Computed values

Task: estimate the r²SCAN+rVV10 result for Cs2Te3 [Cmc21].
Answer: density 4.83 g/cm3, ΔE vs. competing phases -15 meV per atom and cohesive energy Ec 2.74 eV atom⁻¹

Q: What does the study of adsorption in HSE06+D4 (starting from r²SCAN's structures) give for the (010) surface plane of monoclinic HfTi5N5 [C2/m]?
A: The adsorption energy ΔE_H calculated with HSE06+D4 is -0.79 eV, the energy of adsorption of OH from the D4-corrected HSE06 hybrid functional is -1.54 eV and the E_ads(H) − E_ads(OH) (HSE06+D4) is 0.75 eV.